DFT results

1. α-cristobalite SiO₂(101) surface with 4.9 single silanol groups per nm², band of the bend of OH bonded to Si (mixed with the Si-O stretch of OH bonded to Si; motion of the slab's own bonds; 3 modes per cell) at the reacting site before the step O-H* + Si(nPr)(OMe)3 → O-Si(OMe)3* + C3H8, in-plane cell area of 1.6 nm²: r²SCAN+rVV10 (remark: not checked against measurements) IR band intensity per simulation cell (electric field along the surface normal) 8.2 km/mol